{"formula": "the aqueous equilibrium [Mn(H2O)6]³⁺ + HO2⁻ ⇌ [Mn(HO2)(H2O)5]²⁺ + H2O", "case": "ligand, in any protonation state: peroxide", "xc": "ωB97M-V/C-PCM//B3LYP-D4 with no outer waters", "remark": "the same calculation in ωB97M-V/SMD missed its lab check; spin-contaminated", "log K for binding at 25 °C": 46.8}
{"formula": "CH3NCH adsorbed on Al3Sc(111) exposing both Al and Sc atoms", "xc": "rev-vdW-DF2", "shortest interfacial C–Al bond, adsorbate C to surface Al [angstrom]": 1.98, "shortest interfacial C–Sc bond, adsorbate C to surface Sc [angstrom]": 2.39, "shortest interfacial N–Al bond, adsorbate N to surface Al [angstrom]": 1.96, "shortest interfacial N–Sc bond, adsorbate N to surface Sc [angstrom]": 2.35, "C-H bond length of the adsorbed species [angstrom]": 1.10, "length of the longest C-N bond within the adsorbed species [angstrom]": 1.47}
{"formula": "Al(C2H5)F2* dissociation into AlF2* and C2H5* on the Al/Ni-terminated NiAl(110) surface", "xc": "rev-vdW-DF2", "remark": "this method puts whole depositions too far uphill", "reaction energy with each species adsorbed separately [eV]": 0.65}
{"formula": "the gas-phase dissociative ionization e⁻ + CHF2I → CF2I + H⁺ + 2 e⁻", "xc": "ωB97M-V//ωB97X-D3(BJ)", "thermochemical threshold Eth(0 K) [eV]": 17.63}
{"formula": "amorphous ternary oxide containing indium and zinc in a mole ratio of 1 to 3", "case": "O atom (bonded to 1 In and 3 Zn; to 1 In and 4 Zn without the defect; 3.22 Å from the defect) at an O vacancy (charge 0; the missing O was bonded to 2 In and 2 Zn; nearest metals In at 1.4 Å, Zn at 2.1 Å, In at 2.7 Å, Zn at 3.2 Å and Zn at 3.3 Å)", "xc": "r2SCAN", "remark": "such values missed their lab check; a learned potential made the glass; includes a lasting rearrangement of the glass", "¹⁷O NMR quadrupolar coupling parameter C_Q [MHz]": -1.35, "η (EFG)": 0.68}
{"formula": "the reaction Mo((CH3)3CN)2(N(CH3)2)2* → Mo(CH3C(CH2)(CH3)N)((CH3)3CN)(N(CH3)2)2* + H* on Mo(110) precovered with 4.6 H per nm²", "case": "1.75 nm² cell", "xc": "harmonic transition-state theory on r²SCAN+rVV10//rev-vdW-DF2", "remark": "the same calculation in rev-vdW-DF2 missed its lab check on clean surfaces' barriers; may be too fast, as any rise to the separated fragments isn't counted", "log10 of the forward rate coefficient in s⁻¹ at 200 °C": 5.5, "log10 of the forward rate coefficient in s⁻¹ at 300 °C": 6.7, "log10 of the forward rate coefficient in s⁻¹ at 400 °C": 7.6, "log₁₀ of the reaction probability per gas-surface collision at 300 °C, without blocking by the layer": 0.0}
{"formula": "gas-phase DEA reaction CF3CH=CF2 + e⁻ → CF3CCF2 + H⁻", "case": "parent molecule: 1,1,3,3,3-pentafluoropropene", "xc": "r²SCAN-D4//ωB97X-D3(BJ)", "remark": "not checked against measurements", "thermochemical threshold Eth(0 K) [eV]": 4.14}
{"formula": "LiLuSn", "sg": "P63mc", "case": "r2SCAN structure", "xc": "LAK", "product of bulk resistivity and electron mean free path for current along a, with constant mean free path [×10⁻¹⁶ Ω m²]": 47.1, "c-axis ρ₀λ figure of merit in the constant-mean-free-path approximation [×10⁻¹⁶ Ω m²]": 57.5, "ρ·λ (constant-MFP model, with ρ taken as 3/Tr σ) [×10⁻¹⁶ Ω m²]": 50.2}
{"formula": "Si(001)-(2×1) with H on the surrounding sites and one P atom in the nearest non-bonded equivalent top-layer site", "case": "reaction SiHCl3(g) → SiHCl2* + Cl* (dissociative adsorption) at the two atoms of one dimer (bare Si and bare Si), P with no H attached, in-plane cell area 2.36 nm2", "xc": "transition-state theory on HSE06-D3(BJ)//r²SCAN+rVV10", "remark": "r2SCAN+rVV10 missed its lab check on barriers", "log10(rate/s⁻¹) per free site from the gas at 1 Torr, 400 °C": 3.5, "log10(rate/s⁻¹) per free site from the gas at 1 Torr, 600 °C": 3.1, "log10(rate/s⁻¹) per free site from the gas at 1 Torr, 800 °C": 2.8, "log10(rate/s⁻¹) per free site from the gas at 1 Torr, 1000 °C": 2.7, "base-10 logarithm of the rate constant (s⁻¹) at 400 °C, with the adsorbed state as the initial state": 10.8, "base-10 logarithm of the rate constant (s⁻¹) at 600 °C, with the adsorbed state as the initial state": 11.0}
{"formula": "alpha-quartz silica", "sg": "P3_221", "case": "Zr_Si defect, charge -1, spin 1/2, about C2 symmetry, nucleus: Zr with 4 O at 2.00 to 2.02 Å, part of the defect and with the most spin", "xc": "DD-PBE0 on HSE06 geometries", "remark": "a lower, rearranged state exists", "local spin population from Voronoi analysis [electrons]": 0.678}
{"formula": "hexagonal cadmium selenide", "case": "Ga_Cd defect", "xc": "r²SCAN+rVV10", "gallium Bader net charge at a total defect charge of +1 [e]": 1.13}
{"formula": "loss of one H atom from adsorbed CH2CHC to the Ni/Si-terminated NiSi(111) surface, leaving CHCHC* and H*", "xc": "rev-vdW-DF2", "remark": "not checked against measurements", "reaction energy with each species adsorbed separately [eV]": -0.16}
{"formula": "Rh3Te8", "sg": "R-3", "case": "after r2SCAN structural relaxation", "xc": "HSE06 + Boltzmann transport with a constant relaxation time", "remark": "the same calculation in r2SCAN missed its lab check on Hall coefficients for a constant mean free path; without dispersion, so weakly bound layers or chains may lie too far apart; so anisotropic that a polycrystal's value can lie far from the mean", "ordinary low-field Hall coefficient RH for B ∥ a at 295 K (negative for electrons) [×10⁻¹⁰ m³/C]": -9.22, "ordinary part of the weak-field Hall coefficient at 295 K for H//c (RH < 0 if electron-like) [×10⁻¹⁰ m³/C]": -14.2, "ordinary Hall effect (OHE) coefficient averaged over orientations at 295 K (weak field, negative for electrons) [×10⁻¹⁰ m³/C]": -10.9}
{"formula": "amorphous In-Ga-Zn-O (In:Ga:Zn = 1:2:1)", "case": "Ga atom (bonded to 4 O at 1.84 to 1.91 Å), quenched, defect-free, sample ID 2", "xc": "LAK on r²SCAN geometries", "remark": "such values missed their lab check; a learned potential made the glass", "⁷¹Ga quadrupole coupling C_Q (eQV_zz/h) [MHz]": -13.4}
{"formula": "gas-phase dissociative ionization e⁻ + Rh(CNMe) → Rh + CNMe⁺ + 2 e⁻", "case": "CNMe: methyl isocyanide", "xc": "B2GP-PLYP-D3(BJ)//ωB97X-D3(BJ)", "remark": "not checked against measurements; a ground state's spin is unsure; an atom's spin-orbit lowering may be too small", "thermochemical threshold Eth(0 K) [eV]": 13.58}
{"formula": "B-doped InGaZnO4 (R3m, 25% of Ga sites substituted, 3.1×10²¹ cm⁻³)", "case": "crystal with Ga and Zn in separate layers, periodic array of neutral dopants, at the undoped r2SCAN lattice, site symmetry 3m, no spin-orbit coupling", "xc": "LAK on r²SCAN geometries", "remark": "not checked against measurements", "computed host Eg without dopants [eV]": 1.981, "computed doped-supercell band gap (filled to empty bands, sampled k-points) [eV]": 1.515}